Relaxed structures from a DFT study of WCl adsorbed on Si-terminated tetragonal WSi2(112) precovered with 14.5 O per nm²

They can include metastable forms and reference structures, such as a clean host or a free molecule. Learned potentials proposed many of the starting structures, and made any amorphous part.

A slab (ClO18Si60W25), relaxed in rev-vdW-DF2 with the first 48 atoms held:
104
Lattice="12.8777 0 0 -3.2607 9.6582 0 0 0 25" pbc="T T F"
Si 3.079 3.092 6
Si 9.518 3.092 6
Si -0.154 6.311 6
Si 6.285 6.311 6
Si 3.051 9.531 6
Si 9.49 9.531 6
Si 5.51 2.3 6.67
Si 11.949 2.3 6.67
Si 2.276 5.519 6.67
Si 8.715 5.519 6.67
Si -0.957 8.739 6.67
Si 5.482 8.739 6.67
W 1.479 1.485 7.322
W 7.918 1.485 7.322
W 4.685 4.705 7.322
W 11.124 4.705 7.322
W 1.451 7.924 7.322
W 7.89 7.924 7.322
Si 3.887 0.671 7.973
Si 10.326 0.671 7.973
Si 0.654 3.89 7.973
Si 7.093 3.89 7.973
Si 3.86 7.109 7.973
Si 10.299 7.109 7.973
Si 3.085 3.098 8.643
Si 9.524 3.098 8.643
Si -0.148 6.317 8.643
Si 6.29 6.317 8.643
Si 3.057 9.537 8.643
Si 9.496 9.537 8.643
W 5.493 2.283 9.294
W 11.932 2.283 9.294
W 2.26 5.503 9.294
W 8.699 5.503 9.294
W -0.973 8.722 9.294
W 5.465 8.722 9.294
Si 1.462 1.468 9.946
Si 7.901 1.468 9.946
Si 4.668 4.688 9.946
Si 11.107 4.688 9.946
Si 1.435 7.907 9.946
Si 7.874 7.907 9.946
Si 3.893 0.676 10.616
Si 10.332 0.676 10.616
Si 0.66 3.896 10.616
Si 7.099 3.896 10.616
Si 3.866 7.115 10.616
Si 10.304 7.115 10.616
W 3.089 3.075 11.206
W 9.53 3.103 11.184
W -0.145 6.332 11.202
W 6.245 6.298 11.234
W 3.071 9.532 11.2
W 9.451 9.521 11.307
Si 8.762 5.506 11.909
Si 5.553 2.31 11.958
Si 11.884 2.337 12.012
Si 2.215 5.447 12.046
Si -0.918 8.712 12.031
Si 5.395 8.717 12.096
Si 8.076 1.582 12.543
Si 7.754 7.897 12.549
Si 4.661 4.644 12.642
Si 11.219 4.811 12.577
Si 1.599 7.979 12.568
Si 1.62 1.589 12.696
W 4.017 0.717 13.151
W 10.359 0.706 13.154
W 0.563 3.918 13.206
W 7.2 3.942 13.159
W 10.3 7.152 13.201
W 3.84 7.091 13.266
Si -3.102 9.639 13.842
O 8.146 7.44 14.161
Si 4.223 2.95 14.435
O 5.936 0.603 14.528
O 9.209 3.872 14.591
O 6.808 5.173 14.597
Si 12.108 2.167 14.719
O -0.711 7.174 14.694
Si 6.692 2.078 14.918
O 3.332 6.009 14.87
Si 0.015 8.705 14.943
O 6.377 9.541 14.896
Si 9.514 2.228 15.003
Si 2.116 4.883 14.969
Si 9.878 5.338 15.107
Si -0.271 5.518 15.083
Si 2.849 8.659 15.099
Si 5.33 8.322 15.241
W 1.698 1.638 15.291
Si 7.446 6.452 15.339
O 2.913 3.436 15.477
O 5.409 2.837 15.633
O 8.066 1.92 15.809
O 1.386 8.394 15.832
O 10.916 2.334 15.913
O -1.073 9.582 15.909
O -1.619 5.121 15.958
O 1.055 5.514 16.092
O 6.273 7.255 16.1
O 8.764 5.98 16.167
O 4.063 8.758 16.225
Cl 0.914 2.374 17.324

A slab (ClO18Si60W25), relaxed in rev-vdW-DF2 with the first 48 atoms held:
104
Lattice="12.8777 0 0 -3.2607 9.6582 0 0 0 25" pbc="T T F"
Si 3.079 3.092 6
Si 9.518 3.092 6
Si -0.154 6.311 6
Si 6.285 6.311 6
Si 3.051 9.531 6
Si 9.49 9.531 6
Si 5.51 2.3 6.67
Si 11.949 2.3 6.67
Si 2.276 5.519 6.67
Si 8.715 5.519 6.67
Si -0.957 8.739 6.67
Si 5.482 8.739 6.67
W 1.479 1.485 7.322
W 7.918 1.485 7.322
W 4.685 4.705 7.322
W 11.124 4.705 7.322
W 1.451 7.924 7.322
W 7.89 7.924 7.322
Si 3.887 0.671 7.973
Si 10.326 0.671 7.973
Si 0.654 3.89 7.973
Si 7.093 3.89 7.973
Si 3.86 7.109 7.973
Si 10.299 7.109 7.973
Si 3.085 3.098 8.643
Si 9.524 3.098 8.643
Si -0.148 6.317 8.643
Si 6.29 6.317 8.643
Si 3.057 9.537 8.643
Si 9.496 9.537 8.643
W 5.493 2.283 9.294
W 11.932 2.283 9.294
W 2.26 5.503 9.294
W 8.699 5.503 9.294
W -0.973 8.722 9.294
W 5.465 8.722 9.294
Si 1.462 1.468 9.946
Si 7.901 1.468 9.946
Si 4.668 4.688 9.946
Si 11.107 4.688 9.946
Si 1.435 7.907 9.946
Si 7.874 7.907 9.946
Si 3.893 0.676 10.616
Si 10.332 0.676 10.616
Si 0.66 3.896 10.616
Si 7.099 3.896 10.616
Si 3.866 7.115 10.616
Si 10.304 7.115 10.616
W 3.089 3.073 11.193
W 9.517 3.104 11.2
W -0.13 6.313 11.222
W 6.248 6.3 11.238
W 3.04 9.541 11.208
W 9.467 9.517 11.321
Si 5.545 2.264 11.965
Si 11.851 2.37 11.98
Si 8.743 5.486 11.961
Si -0.916 8.675 12.007
Si 2.197 5.441 12.078
Si 5.395 8.734 12.079
Si 1.537 1.481 12.446
Si 4.588 4.789 12.466
Si 8.08 1.567 12.575
Si 11.231 4.802 12.602
Si 7.761 7.901 12.562
Si 1.597 7.971 12.556
W 10.372 0.715 13.149
W 7.178 3.883 13.219
W 10.317 7.122 13.21
W 3.987 0.755 13.277
W 0.619 3.859 13.292
W 3.838 7.134 13.255
Si -2.986 9.638 13.91
O 4.922 4.127 13.976
O 8.207 7.474 14.174
O 6.013 0.572 14.539
Si 12.031 2.083 14.626
O 9.266 3.837 14.646
O 6.992 5.173 14.652
O -0.66 7.137 14.752
Si 0.214 8.565 14.808
W 1.673 1.903 14.853
Si 4.314 2.826 14.854
O 3.313 6.063 14.861
O 6.429 9.505 14.88
Si 6.785 2.036 15.034
Si 9.575 2.201 15.052
Si 2.201 4.858 15.076
Si 9.924 5.318 15.134
Si -0.217 5.452 15.143
Si 2.949 8.639 15.123
Si 5.39 8.293 15.253
Si 7.549 6.479 15.37
O 3.058 3.534 15.738
O 1.478 8.31 15.839
O 8.173 1.848 15.889
O 10.991 2.288 15.944
O 5.533 2.601 15.954
O -1.577 5.082 15.992
O 6.344 7.246 16.119
O 1.09 5.454 16.169
O 8.872 6.037 16.21
O 4.143 8.74 16.263
Cl 1.209 1.409 17.041

A slab (ClO18Si60W25), relaxed in rev-vdW-DF2 with the first 48 atoms held:
104
Lattice="12.8777 0 0 -3.2607 9.6582 0 0 0 25" pbc="T T F"
Si 3.079 3.092 6
Si 9.518 3.092 6
Si -0.154 6.311 6
Si 6.285 6.311 6
Si 3.051 9.531 6
Si 9.49 9.531 6
Si 5.51 2.3 6.67
Si 11.949 2.3 6.67
Si 2.276 5.519 6.67
Si 8.715 5.519 6.67
Si -0.957 8.739 6.67
Si 5.482 8.739 6.67
W 1.479 1.485 7.322
W 7.918 1.485 7.322
W 4.685 4.705 7.322
W 11.124 4.705 7.322
W 1.451 7.924 7.322
W 7.89 7.924 7.322
Si 3.887 0.671 7.973
Si 10.326 0.671 7.973
Si 0.654 3.89 7.973
Si 7.093 3.89 7.973
Si 3.86 7.109 7.973
Si 10.299 7.109 7.973
Si 3.085 3.098 8.643
Si 9.524 3.098 8.643
Si -0.148 6.317 8.643
Si 6.29 6.317 8.643
Si 3.057 9.537 8.643
Si 9.496 9.537 8.643
W 5.493 2.283 9.294
W 11.932 2.283 9.294
W 2.26 5.503 9.294
W 8.699 5.503 9.294
W -0.973 8.722 9.294
W 5.465 8.722 9.294
Si 1.462 1.468 9.946
Si 7.901 1.468 9.946
Si 4.668 4.688 9.946
Si 11.107 4.688 9.946
Si 1.435 7.907 9.946
Si 7.874 7.907 9.946
Si 3.893 0.676 10.616
Si 10.332 0.676 10.616
Si 0.66 3.896 10.616
Si 7.099 3.896 10.616
Si 3.866 7.115 10.616
Si 10.304 7.115 10.616
W 3.077 3.091 11.238
W 9.523 3.103 11.192
W -0.144 6.323 11.205
W 6.281 6.308 11.199
W 3.058 9.541 11.195
W 9.472 9.508 11.254
Si 8.739 5.482 11.926
Si 11.903 2.337 12.004
Si -0.959 8.703 12.034
Si 5.485 2.33 12.074
Si 2.232 5.464 12.139
Si 5.42 8.759 12.08
Si 4.706 4.776 12.492
Si 1.585 7.96 12.527
Si 8.053 1.58 12.555
Si 11.218 4.785 12.578
Si 7.738 7.937 12.565
Si 1.605 1.597 12.76
W 10.382 0.73 13.112
W 3.963 0.64 13.187
W 0.583 3.923 13.223
W 7.139 3.917 13.208
W 3.93 7.146 13.177
W 10.27 7.098 13.201
Si -3.215 9.62 13.783
O 8.145 7.385 14.15
O 5.872 0.41 14.509
O 9.092 3.747 14.618
Si 11.988 2.172 14.711
O 6.686 5.143 14.658
O -0.774 7.084 14.686
O 9.56 0.119 15.038
Si 6.464 1.959 14.961
Si 3.717 2.55 15.049
Si 2.168 5.115 14.957
O 3.056 6.611 14.982
Si -0.045 8.598 15.012
Si 9.38 2.027 15.067
Si 9.807 5.196 15.1
Si -0.32 5.432 15.107
Si 2.799 8.441 15.217
Si 5.316 8.447 15.244
O 3.474 4.17 15.295
Si 7.406 6.423 15.324
W 1.547 1.28 15.357
O 7.875 1.87 15.814
O 10.808 2.287 15.928
O 5.171 2.438 15.878
O 1.316 8.307 15.901
O -1.681 5.026 15.957
O 6.294 7.354 16.029
O 1.008 5.472 16.115
O 8.719 5.918 16.143
O -1.12 9.304 16.096
O 4.039 8.723 16.27
Cl 1.022 2.388 17.274

A slab (ClO18Si60W25), relaxed in rev-vdW-DF2 with the first 48 atoms held:
104
Lattice="12.8777 0 0 -3.2607 9.6582 0 0 0 25" pbc="T T F"
Si 3.079 3.092 6
Si 9.518 3.092 6
Si -0.154 6.311 6
Si 6.285 6.311 6
Si 3.051 9.531 6
Si 9.49 9.531 6
Si 5.51 2.3 6.67
Si 11.949 2.3 6.67
Si 2.276 5.519 6.67
Si 8.715 5.519 6.67
Si -0.957 8.739 6.67
Si 5.482 8.739 6.67
W 1.479 1.485 7.322
W 7.918 1.485 7.322
W 4.685 4.705 7.322
W 11.124 4.705 7.322
W 1.451 7.924 7.322
W 7.89 7.924 7.322
Si 3.887 0.671 7.973
Si 10.326 0.671 7.973
Si 0.654 3.89 7.973
Si 7.093 3.89 7.973
Si 3.86 7.109 7.973
Si 10.299 7.109 7.973
Si 3.085 3.098 8.643
Si 9.524 3.098 8.643
Si -0.148 6.317 8.643
Si 6.29 6.317 8.643
Si 3.057 9.537 8.643
Si 9.496 9.537 8.643
W 5.493 2.283 9.294
W 11.932 2.283 9.294
W 2.26 5.503 9.294
W 8.699 5.503 9.294
W -0.973 8.722 9.294
W 5.465 8.722 9.294
Si 1.462 1.468 9.946
Si 7.901 1.468 9.946
Si 4.668 4.688 9.946
Si 11.107 4.688 9.946
Si 1.435 7.907 9.946
Si 7.874 7.907 9.946
Si 3.893 0.676 10.616
Si 10.332 0.676 10.616
Si 0.66 3.896 10.616
Si 7.099 3.896 10.616
Si 3.866 7.115 10.616
Si 10.304 7.115 10.616
W 9.519 3.102 11.195
W -0.152 6.324 11.205
W 6.299 6.296 11.191
W 3.059 9.541 11.193
W 3.078 3.099 11.264
W 9.473 9.518 11.254
Si 8.738 5.483 11.928
Si 11.892 2.345 12.012
Si -0.974 8.699 12.043
Si 5.44 8.745 12.043
Si 5.48 2.304 12.085
Si 2.242 5.482 12.137
Si 8.038 1.561 12.543
Si 4.732 4.812 12.513
Si 1.548 7.957 12.456
Si 11.212 4.791 12.585
Si 7.742 7.931 12.579
Si 1.584 1.59 12.745
W 10.374 0.723 13.113
W 3.946 7.173 13.133
W 3.926 0.61 13.207
W 0.582 3.943 13.23
W 7.133 3.915 13.202
W 10.253 7.103 13.207
Si -3.242 9.627 13.786
O 8.13 7.379 14.168
O 5.838 0.316 14.616
O 9.061 3.72 14.617
Si 11.961 2.175 14.736
O 6.671 5.144 14.66
O -0.812 7.109 14.745
Si 6.414 1.951 14.919
Si 2.104 5.255 14.909
O 2.794 6.922 14.89
Si 3.592 2.742 15.011
O 9.501 0.112 15.051
Si 9.333 1.982 15.077
Si 9.783 5.164 15.101
Si -0.356 5.455 15.119
Si -0.138 8.648 15.085
O 3.489 4.408 15.247
Si 5.305 8.385 15.245
Si 7.393 6.415 15.344
W 1.51 1.409 15.357
Si 2.635 8.523 15.545
O 5.083 2.498 15.748
O 7.803 1.863 15.808
O 10.76 2.27 15.937
O 11.175 5 15.962
O 0.984 5.545 16.118
O 8.711 5.895 16.149
O 6.316 7.357 16.09
O -1.283 9.375 16.069
O 1.142 8.448 16.163
O 4.04 8.677 16.342
Cl 1.012 2.474 17.311

A slab (ClO18Si60W25), relaxed in rev-vdW-DF2 with the first 48 atoms held:
104
Lattice="12.8777 0 0 -3.2607 9.6582 0 0 0 25" pbc="T T F"
Si 3.079 3.092 6
Si 9.518 3.092 6
Si -0.154 6.311 6
Si 6.285 6.311 6
Si 3.051 9.531 6
Si 9.49 9.531 6
Si 5.51 2.3 6.67
Si 11.949 2.3 6.67
Si 2.276 5.519 6.67
Si 8.715 5.519 6.67
Si -0.957 8.739 6.67
Si 5.482 8.739 6.67
W 1.479 1.485 7.322
W 7.918 1.485 7.322
W 4.685 4.705 7.322
W 11.124 4.705 7.322
W 1.451 7.924 7.322
W 7.89 7.924 7.322
Si 3.887 0.671 7.973
Si 10.326 0.671 7.973
Si 0.654 3.89 7.973
Si 7.093 3.89 7.973
Si 3.86 7.109 7.973
Si 10.299 7.109 7.973
Si 3.085 3.098 8.643
Si 9.524 3.098 8.643
Si -0.148 6.317 8.643
Si 6.29 6.317 8.643
Si 3.057 9.537 8.643
Si 9.496 9.537 8.643
W 5.493 2.283 9.294
W 11.932 2.283 9.294
W 2.26 5.503 9.294
W 8.699 5.503 9.294
W -0.973 8.722 9.294
W 5.465 8.722 9.294
Si 1.462 1.468 9.946
Si 7.901 1.468 9.946
Si 4.668 4.688 9.946
Si 11.107 4.688 9.946
Si 1.435 7.907 9.946
Si 7.874 7.907 9.946
Si 3.893 0.676 10.616
Si 10.332 0.676 10.616
Si 0.66 3.896 10.616
Si 7.099 3.896 10.616
Si 3.866 7.115 10.616
Si 10.304 7.115 10.616
W 3.09 3.075 11.236
W 9.529 3.103 11.187
W -0.143 6.327 11.199
W 6.262 6.321 11.204
W 3.056 9.534 11.199
W 9.464 9.509 11.277
Si 8.749 5.488 11.929
Si 5.508 2.323 12.047
Si 11.891 2.33 12.009
Si -0.946 8.704 12.025
Si 2.212 5.442 12.056
Si 5.396 8.74 12.077
Si 8.065 1.588 12.541
Si 4.752 4.719 12.457
Si 11.232 4.792 12.574
Si 7.742 7.906 12.561
Si 1.591 7.976 12.562
Si 1.597 1.569 12.724
W 10.36 0.712 13.146
W 3.986 0.682 13.215
W 0.595 3.89 13.216
W 7.161 3.91 13.185
W 3.858 7.093 13.241
W 10.293 7.112 13.193
Si -3.207 9.602 13.819
O 8.119 7.361 14.149
O 5.979 0.561 14.465
O 9.19 3.853 14.591
Si 12.06 2.176 14.676
O 6.713 5.098 14.681
O -0.666 7.098 14.656
O 3.28 6.099 14.797
O 6.407 9.538 14.898
Si 6.658 2.07 14.972
Si 9.496 2.212 15.008
Si 2.178 4.837 15.016
Si 0.078 8.586 14.997
Si 3.974 2.458 15.102
Si 9.883 5.31 15.106
Si -0.245 5.447 15.089
Si 2.912 8.643 15.078
W 1.586 1.198 15.299
Si 7.42 6.381 15.344
Si 5.375 8.325 15.26
O 3.257 3.787 15.71
O 8.066 1.882 15.815
O 1.481 8.309 15.827
O 10.9 2.334 15.907
O 5.388 2.48 15.963
O -1.614 5.091 15.956
O 1.071 5.469 16.102
O 6.29 7.242 16.112
O -0.997 9.29 16.092
O 8.758 5.941 16.159
O 4.101 8.758 16.225
Cl 0.928 2.226 17.229

A slab (O18Si60W24), relaxed in rev-vdW-DF2 with the first 48 atoms held:
102
Lattice="12.8777 0 0 -3.2607 9.6582 0 0 0 25" pbc="T T F"
Si 3.079 3.092 6
Si 9.518 3.092 6
Si -0.154 6.311 6
Si 6.285 6.311 6
Si 3.051 9.531 6
Si 9.49 9.531 6
Si 5.51 2.3 6.67
Si 11.949 2.3 6.67
Si 2.276 5.519 6.67
Si 8.715 5.519 6.67
Si -0.957 8.739 6.67
Si 5.482 8.739 6.67
W 1.479 1.485 7.322
W 7.918 1.485 7.322
W 4.685 4.705 7.322
W 11.124 4.705 7.322
W 1.451 7.924 7.322
W 7.89 7.924 7.322
Si 3.887 0.671 7.973
Si 10.326 0.671 7.973
Si 0.654 3.89 7.973
Si 7.093 3.89 7.973
Si 3.86 7.109 7.973
Si 10.299 7.109 7.973
Si 3.085 3.098 8.643
Si 9.524 3.098 8.643
Si -0.148 6.317 8.643
Si 6.29 6.317 8.643
Si 3.057 9.537 8.643
Si 9.496 9.537 8.643
W 5.493 2.283 9.294
W 11.932 2.283 9.294
W 2.26 5.503 9.294
W 8.699 5.503 9.294
W -0.973 8.722 9.294
W 5.465 8.722 9.294
Si 1.462 1.468 9.946
Si 7.901 1.468 9.946
Si 4.668 4.688 9.946
Si 11.107 4.688 9.946
Si 1.435 7.907 9.946
Si 7.874 7.907 9.946
Si 3.893 0.676 10.616
Si 10.332 0.676 10.616
Si 0.66 3.896 10.616
Si 7.099 3.896 10.616
Si 3.866 7.115 10.616
Si 10.304 7.115 10.616
W 3.076 3.079 11.205
W 9.527 3.098 11.188
W -0.14 6.311 11.205
W 6.249 6.294 11.24
W 3.041 9.539 11.223
W 9.46 9.518 11.354
Si 8.757 5.502 11.917
Si 5.53 2.315 11.967
Si 11.858 2.307 12.007
Si -0.921 8.686 11.956
Si 5.396 8.697 12.026
Si 2.237 5.442 12.067
Si 8.046 1.592 12.537
Si 1.533 1.643 12.555
Si 4.686 4.681 12.645
Si 11.221 4.784 12.581
Si 1.588 7.948 12.567
Si 7.795 7.918 12.564
W 10.272 0.694 13.159
W 3.991 0.765 13.174
W 0.574 3.919 13.211
W 7.19 3.949 13.16
W 10.345 7.123 13.219
W 3.848 7.117 13.256
Si -2.507 9.562 14.108
O 8.196 7.474 14.175
Si 4.22 3.024 14.507
O 5.898 0.625 14.578
Si -0.701 2.08 14.558
O 9.215 3.885 14.612
O 6.836 5.212 14.585
O -0.689 7.007 14.683
Si 0.172 8.415 14.734
O 6.364 9.469 14.803
O 2.385 0.043 14.942
Si 6.711 2.087 14.937
O 3.24 6.215 14.944
Si 9.543 2.257 14.986
Si 2.159 4.973 15.038
Si -0.277 5.33 15.142
Si 9.881 5.348 15.132
Si 2.897 8.667 15.084
Si 5.326 8.252 15.224
Si 7.475 6.48 15.343
O 3.001 3.625 15.46
O 5.454 2.878 15.655
O 8.102 1.913 15.808
O 11.012 2.279 15.803
O 1.41 8.355 15.797
O -1.647 5.056 16.012
O 6.315 7.272 16.132
O 1.021 5.427 16.171
O 8.773 5.993 16.191
O 4.092 8.761 16.223
